Simulation summary

## V2MoO8 (Cmm2), -2% uniaxial strain along [001]
r2SCAN meta-GGA results
d_max from V to its first coordination shell: 2.007 Å
mean transverse strain ε_trans: 0.242 %